The reaction O-H* + Ru(EtCp)2 → O-Ru(EtCp)* + EtCpH (Ru(EtCp)2 = bis(ethylcyclopentadienyl)ruthenium) on amorphous HfO2 with 6.7 OH per nm² (1.19 nm² cell, gas at 10 Pa) was studied in transition-state theory on optB88-vdW//r2SCAN+rVV10 (remark: r2SCAN+rVV10 missed its lab check on sticking probabilities; crowded by its periodic images; one patch of a glass that a learned potential made), where its Arrhenius parameter Ea for the rate constant from the adsorbed state at 250 °C equals 1.89 eV and its log10 k_fwd (k_fwd in s⁻¹, adsorbed reactant) at 250 °C equals -6.4.
A surface Si atom (bonded to O and 2 C, and to O of the adsorbate; 1.4 Å below the adsorbate-free surface's top heavy atom) beside reacted acetylacetone (enol) (turned into C6H11O2 (with CH3 from the slab, on Si)) on SiO2(101) (α-cristobalite, OSiMe3: 2.4 nm⁻², OH: 2.4 nm⁻²) (coverage = 0.61/nm2) was studied in HSE06 ΔSCF on r2SCAN+rVV10 geometries (remark: its lab check passed, but had no case like this; one of several forms of this termination; other products may be lower), where its Si 2p3/2 core-electron binding energy (CEBE) from the adsorbate-free substrate's vacuum level on a scale anchored to one measured line equals 106.38 eV and its Si 2p3/2 core-level shift with respect to the substrate line equals -1.49 eV.
An Os dopant on a Zr site in monoclinic zirconium dioxide (N↑ − N↓ equivalent to 1 μB at q = -1 and 0 μB at q = -2) was studied in DD-r2SCAN (remark: such values missed their lab check), where its vertical emission energy for radiative electron capture at charge state -1 equals 0.14 eV and its vertical photoionisation energy for electron release from charge state -2 equals 2.29 eV.
the reaction TiBr4* → TiBr3* + Br* on Si-terminated C54-TiSi2(111) precovered with 8.8 Br per nm² (surface cell area 1.36 nm²) was studied in harmonic transition-state theory on rev-vdW-DF2 (remark: this method missed its lab check on clean surfaces' barriers; the layer has a lower arrangement that the search missed; the barrier may be too high, as the path starts above the reactants' lowest state; the surface itself rearranges; the layer rearranges into a higher form than its reference, and a lower one may exist; the search may have missed a lower arrangement of the layer; may include a further rebuilding of the surface; the layer is metastable; DFT didn't follow the whole path; may be too fast, as any rise to the separated fragments isn't counted), where its log10 of the probability of reaction per impinging gas molecule at 300 °C, provided the layer does not block it equals -24.7.
atomic H adsorbed on the clean AlN(10-10) surface (adsorbate loading of 1.08 per nm²) was studied in RPBE-D3//r2SCAN+rVV10 (remark: not checked against measurements), where its binding energy to the surface (negative if bound) equals -2.48 eV and its adsorption energy relative to ½ H2 equals -0.20 eV.
An O atom (bonded to 2 In and 1 Zn at 1.87 to 2.14 Å) in InGaZnO4 in a low-density amorphous state at 5.53 g/cm³ (defect-free, melt-quenched sample 5) was studied in LAK on r2SCAN geometries (remark: such values missed their lab check; a learned potential made the glass), where its ¹⁷O quadrupole coupling C_Q (eQV_zz/h) equals 3.25 MHz.
Within HSE, B on O's site in rhombohedral BaTiO3 (R3m) (remark: an unsure finite-size correction; the host's gap is unsure) is found to have a (5+/4+) transition level above the valence band of 3.14 eV and a (5+/4+) transition level below the conduction band of 1.15 eV.
An O dopant on a P site in zinc-blende gallium(III) phosphide (No. 216) (N↑ − N↓ equivalent to 1 μB at q = 0 and 0 μB at q = -1) was studied in HSE (remark: such energies were too low in their lab check), where its vertical emission energy for radiative electron capture at charge state 0 equals 0.32 eV, its vertical photoionisation energy for electron release from charge state -1 equals 1.81 eV, its vertical emission energy for recombination of a valence band hole with the defect in charge state -1 equals 0.45 eV and its vertical valence-band-to-defect transition energy, initial charge 0 equals 1.94 eV.
Bis(ethylcyclopentadienyl)ruthenium adsorbed on a full inhibitor layer of acetic acid (bound by AcOH → C2H3O2* + ½ H2; 7.6 per nm²), less one molecule per cell, on clean (0001) facet of Ru (cell footprint 1.57 nm², gas pressure set to 10 Pa) was studied in transition-state theory on optB88-vdW//r2SCAN+rVV10 (remark: not checked against measurements; with estimated vibrations), where its log10 θeq of the intact molecule at 250 °C, neglecting reactions equals -7.4.
Within scalar-relativistic r2SCAN, the isolated neutral O–As diatomic system (lowest-energy state found, classical scattering from the repulsive branch, O incident on As at rest, as a function of laboratory energy) (remark: not checked against measurements) is found to have a Sn at 121 eV of 86.7 eV Å², a Sn at 364 eV of 154 eV Å², a Sn at 1214 eV of 239 eV Å² and a Sn at 3641 eV of 321 eV Å².
atomic O adsorbed on hydroxylated wurtzite ZnO(0001), with 5.6 bridging OH per nm² (adsorbate loading of 0.92 per nm²) was studied in RPBE-D3//r2SCAN+rVV10 (remark: not checked against measurements; the slab has an unscreened polarization field; a bond of the surface opens), where its binding energy to the surface (negative if bound) equals -2.47 eV and its adsorption energy relative to ½ O2 equals 0.43 eV.
Within RPBE ΔSCF on r2SCAN+rVV10 geometries, a Cl atom (in Cl3Mo; bonded to Mo, and to 3 Mo of the surface) of the adsorbed product of the step MoCl4* → MoCl3* + Cl* (earlier: MoCl5 dissociates at its bond to Cl) on bare Mo(110) (coverage 0.89 per nm²) (remark: not checked against measurements; the product may have lower forms) is found to have a Cl 2p3/2 BE shift (after adding the work function of the surface without adsorbates, reference: Cl attached to H in HCl vapor) of -3.37 eV.
Within HSE06 (relaxed in HSE06), F at an interstitial site in amorphous In-Ga-Zn oxide (In:Ga:Zn = 2:2:1 at. ratio) (site of a twofold-coordinated fluoride anion at charge -1, F–Ga distances of 1.96 and 2.15 Å, Fermi energy at the conduction band edge, with respect to ½F2) (remark: a learned potential made the glass; not checked against measurements; one site in one model) is found to have an energy of formation for charge state -1 of -2.80 eV.
tantalum- and nitrogen-doped TiO2 anatase (2 Ta in place of titanium and 2 N in place of oxygen in 8 formula units) (most stable configuration found, cell and ions fully relaxed, P2221 symmetry, ideal anatase axes (a ≤ b), single-domain response at fixed strain, T = 0 K) was studied in r2SCAN+rVV10 with PBEsol's Born charges and ε∞ (remark: this method missed its lab check), where its average static dielectric constant equals 48.5, its zero-frequency relative permittivity along a equals 59.4, its zero-frequency dielectric constant for E ∥ b equals 59.4 and its c-axis static κ equals 26.8.
Within HSE, interstitial S inside the layer in free-standing monolayer WS2 (2H) under 2% biaxial compression (remark: a further charge may be stable) is found to have a favored charge state with the Fermi energy at the gap centre of 0.00 e, an upper end of the range of stable charges of 1 e and a lower end of the range of stable charges of -1 e.
gaseous RuO⁻ (quartet, anion of: ruthenium monoxide) was studied in ωB97X-D3(BJ), where its Ru partial atomic charge (Hirshfeld) equals -0.48 e, its O partial atomic charge (Hirshfeld) equals -0.52 e, its Hirshfeld spin density on Ru equals 2.52 and its Hirshfeld spin density on O equals 0.48.
interstitial H near the interface of amorphous Al2O3 on amorphous InGa3Zn2O8 (3.0 Å into the amorphous InGa3Zn2O8 from interface 2, bonded to 1 O at charge +1, bonded to 1 Ga + 1 In at charge -1) was studied in HISS (remark: one site in one model; one charge is only metastable; the glass itself may hold the carrier; not converged with the cell's size; its depth differs with its charge; the same calculation in HSE06 missed its lab check), where its +1/-1 trap level above the valence band edge of amorphous InGa3Zn2O8 equals 4.43 eV.
Within r²SCAN, InAs (F-43m) with Zn on 1.56% of the In sites (2.8×10²⁰ cm⁻³) (periodic array of neutral dopants, at the undoped r2SCAN+rVV10 lattice) (remark: the same calculation in HSE06 missed its lab check) is found to have an effect of spin-orbit interaction on the optical effective mass m*_opt (pure host, rigid bands, equal hole count) of 21 %.
An In atom (neighbours O at 2.06, 2.12, 2.17, 2.20 and 2.25 Å; nearest metal Zn at 3.04 Å; 2.66 Å from the defect) at interstitial H (charge +1; as a hydroxyl; nearest metals Zn at 2.4 Å, In at 2.7 Å, In at 2.7 Å, In at 2.7 Å and Ga at 3.4 Å) in a-InGaZnO (In:Ga:Zn = 3:1:2) was studied in HSE06 ΔSCF on r2SCAN geometries (remark: not checked against measurements; a learned potential made the glass; without the cell's charged background, about 0.2 eV higher per unit of positive charge), where its indium 3d core-level binding energy minus its mean value in the film without defects equals -0.03 eV.
Within transition-state theory on rev-vdW-DF2//r2SCAN+rVV10, the reaction [C4H10O3Si]H* + MoCl5 → [C4H10O3Si]MoCl4* + HCl at a full inhibitor layer of butyltrihydroxysilane (bound by Si(nBu)(OH)3 → SiC4H11O3* + ½ H2; 5.4 per nm²), less one molecule per cell, on bare W(110) (1.48 nm² cell, gas at 10 Pa) (remark: not checked against measurements; an unconfirmed saddle; each molecule is taken to wait as the bound ion; the adsorbed precursor is ionized, so this holds only at about one per cell; the reference layer relaxed to a lower form; the separated products may be too high; with estimated vibrations) is found to have a base-10 logarithm of the per-site net rate in s⁻¹ at 250 °C, assuming no competing reactions of -0.5, a base-10 logarithm of the per-site net rate in s⁻¹ at 400 °C, assuming no competing reactions of 2.1 and a base-10 logarithm of the per-site net rate in s⁻¹ at 550 °C, assuming no competing reactions of 2.8.
tetragonal (P42/nmc) ZrO2 co-doped with Gd on 6.25% and Ga on 6.25% of the cation sites, with compensating vacancies on 3.12% of the O sites (cell and ions relaxed to zero stress, single Zr28Gd2Ga2O62 SQS cell) was studied in HSE06 on r2SCAN+rVV10 geometries (remark: the same calculation in r2SCAN+rVV10 missed its lab check), where its energy referenced to the polar Pca21 structure equals -24.9 meV per formula unit.
Within HSE06 on r2SCAN+rVV10 geometries, wz-AlN:B,Y with 12.5% B and 12.5% Y as percentages of all cation sites (cell and ions relaxed to zero stress, single Al36B6Y6N48 SQS cell) (remark: this method missed its lab check) is found to have a calculated VBM–CBM gap (counting any defect levels) of 3.83 eV.
the gas-phase reaction ZrCp2Me2 + HF → ZrCpMe2F + CpH was studied in PBE0-D3(BJ), where its magnitude of the imaginary frequency at the transition state equals 671 1/cm, its d(F-H) of the breaking bond in the transition state equals 1.138 angstrom, its d(Zr-C) of the breaking bond in the transition state equals 3.674 angstrom, its forming C-H bond length in the transition state equals 1.427 angstrom and its forming Zr-F bond length in the transition state equals 2.167 angstrom.
A substitutional Ag atom in silicon-I (charge 0, spin 1/2, about Cs symmetry, nucleus: Si with 4 Si at 2.34 to 2.36 Å, 6.73 Å from the atom with the most spin, mean of 3 alike) was studied in DD-PBE0 on HSE06 geometries (remark: not the lowest state that a search found; not HSE06's ground state; may be spin-contaminated; sensitive to the k-mesh; rough, as it's sensitive to the k-mesh; the isotropic part lacks core polarization), where its ²⁹Si Fermi contact term equals 16.2 MHz and its axial component b of the ²⁹Si hyperfine tensor (A∥ = a + 2b) equals 3.62 MHz.
Within r²SCAN, a N-vacancy complex in germanium-I (at the measured lattice, charge -3, atom: N with 3 Ge at 1.95 to 1.96 Å, part of the defect) is found to have a ground-state Bader charge of N of -1.38 e.
Within binary-encounter-Bethe (BEB) theory on Hartree-Fock orbitals with an ωB97M-V threshold, gaseous MnCp (name: (cyclopentadienyl)manganese) (remark: not checked against measurements; Hartree-Fock's electronic state may differ from DFT's) is found to have a total electron impact ionisation cross-section at 8 eV of 0.348 Å², a total electron impact ionisation cross-section at 10 eV of 1.37 Å², a total electron impact ionisation cross-section at 12 eV of 2.53 Å², a total electron impact ionisation cross-section at 15 eV of 3.97 Å², a total electron impact ionisation cross-section at 20 eV of 6.74 Å² and a total electron impact ionisation cross-section at 30 eV of 10.7 Å².
Within r2SCAN+rVV10, H adsorbed on clean InP(110), coverage 4.1 nm⁻² (1.47 nm² surface cell) (remark: from a provisional projection) is found to have an avg. ICOHP (P–In back bonds, intact), before modification, surface P binding 1 added H of -4.80 eV and a mean ICOHP of the intact P–In back bonds after modification, for surface P bonded to 1 added H of -4.33 eV.
Within r²SCAN, Cl substituting for Mo at the coincidence interface of tetragonal MoSi2(110) with Si-terminated 3C-SiC(111) (most energetically favourable site, 1 impurity atom per 0.71 nm², cell matching 4:9, misorientation 0.1°, strain on SiC -2%/-2.3%) (remark: an idealized interface, with no sites tried inside the SiC) is found to have a minimum Cl-Si distance from the solute of 2.19 angstrom, a minimum Cl-C distance from the solute of 2.84 angstrom, a Q_Bader(Cl solute) of -0.95 e, an atomic magnetic moment of the Cl solute, Hirshfeld partitioning of 0.00 Bohr magnetons and a Voronoi volume VV of solute Cl of 16.3 Å^3.
The reaction Hf(NMe2)4 → C8H23HfN4* + H* (by C-H scission; Hf(NMe2)4 = tetrakis(dimethylamido)hafnium) at a full inhibitor layer of ethanethiol (bound by EtSH → C2H5S* + ½ H2; 6.1 per nm²), less one molecule per cell, on clean (111) facet of Cu (cell footprint 1.48 nm², gas pressure set to 10 Pa) was studied in transition-state theory on rev-vdW-DF2//r2SCAN+rVV10 (remark: not checked against measurements; an unconfirmed saddle; with estimated vibrations), where its Arrhenius parameter Ea for the rate constant from the adsorbed state at 250 °C equals 1.40 eV, its log10 k_fwd (k_fwd in s⁻¹, adsorbed reactant) at 250 °C equals -3.6 and its log10 of the reaction probability at 250 °C equals -17.7.
a Si vacancy near the interface of Si4O5N2 on Si(001) (5.0 Å into the Si from interface 2, at a site bonded to 4 Si, Fermi level at the VBM of Si, against Si) was studied in r²SCAN (remark: one site in one model; not checked against measurements), where its formation energy for a defect charge of +2 equals 3.25 eV and its formation energy for a defect charge of +1 equals 2.97 eV.
Within r2SCAN-D4//ωB97X-D3(BJ), the gas-phase dissociative ionization e⁻ + Ru(EtCp)(CO) → Ru(EtCp)⁺ + CO + 2 e⁻ (remark: not checked against measurements) is found to have a thermochemical threshold Eth(0 K) of 8.36 eV.
the perovskite compound BiScO3 (fully relaxed, space group R3c) was studied in GGA-PBEsol (remark: not checked against measurements), where its lowest zone-centre optical mode frequency (20-atom cell, LO–TO splitting neglected) equals 59 1/cm and its maximum zone-center optical frequency ω_max for the 20-atom cell excluding LO-TO splitting equals 649 1/cm.